Calculated properties

Compound, Case, Method, Remark, Result
film of YAu on GaAs(110), -, DFT (r2SCAN), -, γ_int -0.32 J/m2
monolayer HfSe2 on Ru(11-20), -, r2SCAN+rVV10, -, unrelaxed work of adhesion 2.208 J/m2; equilibrium interlayer distance deq 1.563 Å; contact work function 4.444 eV; vacuum level change (sheet-covered minus bare surface) 0.423 eV
K(110) on HfO2(210) (polar orthorhombic hafnia structure), -, r2SCAN+rVV10 with HSE06 band edges, -, Ec − EF at the interface 1.36 eV
Fm-3m PtSn2(111)/R-3m SmSI(0001), -, r2SCAN+rVV10, this method failed a lab check: work of separation, work of separation 0.29 J/m2
"LaxY1−xAlO3 (x = 0.5)/BaxSr1−xTiO3 (x = 0.5), pseudomorphic on Ba0.5Sr0.5GeO3(001)", -, a dielectric-dependent hybrid + SOC, -, valence band offset of the first layer with respect to the second layer -0.453 eV; theoretical band gap Eg of the first layer 6.536 eV; theoretical band gap Eg of the second layer 3.298 eV
W(110) in contact with rock salt-structured LiF(001), -, r2SCAN+rVV10, -, interlayer distance at the interface 2.49 Å
Cmcm YSi(010)/P4_2/mnm IrO2(110), -, r2SCAN+rVV10, -, work of separation 3.40 J/m2; shortest nearest-neighbor distance across the interface 2.10 Å; contact potential difference -3.57 eV
Fm-3m Ir(110)/I4/mmm KrF2(101) interface, -, r2SCAN+rVV10 with HSE06 band edges, this method failed a lab check: a barrier's change between two metals on one substrate, Ec − EF at the interface 1.13 eV; EF − Ev at the interface 3.51 eV
Si with a SixHf1−xO2 (x = 0.7) overlayer, -, dielectric-dependent PBE0, a learned potential made the glass; this method failed its lab check, theoretical band-gap energy of the gate insulator 8.446 eV
"Al2O3 covered by largely disordered Re3Ca, with 4.5 O/nm² at the interface", -, DFT (r2SCAN), a learned potential made the glass, vacuum work function of the electrode cleaved from the insulator 2.769 eV
Pt_Ti at the TiGe2(010)/Ge(001) interface, 1.24×10¹⁴ cm⁻², DFT (r2SCAN), another sort of site lies lower; the Fermi level reaches a band edge; an idealized interface; this method failed its lab check, change in electron barrier height upon doping 0.02 eV
I41/amd ZrSiO4(110) on Cmce Ba5Sb4(001), -, r2SCAN+rVV10 with HSE06 band edges, -, valence band offset of the film with respect to the substrate -5.38 eV; conduction band offset of the film with respect to the substrate 0.40 eV
interstitial hydrogen atom at the interface of AlAs grown on (001)-oriented GaAs, 1.56×10¹⁴ cm⁻², DFT (r2SCAN), a nearly equal site gives another shift, E(solute at interface) − E(solute in bulk GaAs) -0.07 eV; E(solute at interface) − E(solute in bulk AlAs) 0.02 eV; dopant energy in bulk AlAs relative to bulk GaAs -0.09 eV; change in band lineup (AlAs minus GaAs) -0.09 eV
Pmc2_1 AlInN2(100) [wurtzite (11-20)]/Cmce P(010) heterojunction, -, r2SCAN+rVV10 with HSE06 band edges, -, valence band offset of the film with respect to the substrate -1.29 eV; conduction band offset of the film with respect to the substrate 0.83 eV
Pm-3m TiIr3(100) on Pnma SrZrO3(101), -, r2SCAN+rVV10, this method failed a lab check: work of separation, work of separation 2.02 J/m2
Fm-3m Ir(111)/P4_2/mnm NiF2(101) interface, -, r2SCAN+rVV10 with HSE06 band edges, this method failed a lab check: a barrier's change between two metals on one substrate, Ec − EF at the interface 3.04 eV; EF − Ev at the interface 2.95 eV